Computed values

Compound	System	Method	Remark	Result
aqueous oxidation of the Si-Si bond of SiF3-SiH2CH3 (a cluster model of carbon-doped silicon) by HO2⁻	with 3 extra water molecules treated explicitly, 1 mol L⁻¹ etchant, oxidation via a multistep mechanism	ωB97M-V/SMD//B3LYP-D4	this method missed its lab check; another path, with a much lower barrier, may be taken instead	Δ‡G at 25 °C (greatest increase from the reactants or any preceding local minimum) 37.2 kJ mol⁻¹; log10 of the Eyring rate constant per bond (s⁻¹) at 25 °C and 1 M etchant 6.3
reaction of H3PO4 with TaO(OH)2–OTaO(OH)2 (model compound for Ta2O5) that cleaves the Ta–O linkage in aqueous solution	microsolvated by 3 extra waters, 1 mol/L etchant, metal binds the entering ligand first	LC-ωPBE-D3(BJ)/SMD//B3LYP-D4	this method missed its lab check; the metal has fewer neighbors than in many solids, so may react far more easily than its film; the metal may hold too few waters; ωB97M-V's barriers on metals are below measured ones; forms with a further bridge, which can be much lower, were left out	Δ‡G at 25 °C (greatest increase from the reactants or any preceding local minimum) 60.2 kJ mol⁻¹
Si–C bond cleavage in the low-k organosilicate cluster model Si(OH)F2–CH3 by two HF molecules in aqueous solution	3 explicit H2O added, c(etchant) = 1 mol/L, etchant parts already associated, a second alternative to the lowest path, associative	PBE0-D3(BJ)/SMD//B3LYP-D4	this method missed its lab check	Δ‡G at 25 °C (greatest increase from the reactants or any preceding local minimum) 147.5 kJ mol⁻¹
cleavage of the Si–N bond of the silicon nitride cluster model Si(NH2)2(OH)-NHSiH3 by H3PO4 in aqueous solution	associative alternative to the lowest reaction path identified, at 1 M etchant with 3 more explicit waters	ωB97M-V/C-PCM//B3LYP-D4	this method missed its lab check; ωB97M-V's Si-N barriers are far below those from measured etch rates	Δ‡G at 25 °C (greatest increase from the reactants or any preceding local minimum) 55.4 kJ mol⁻¹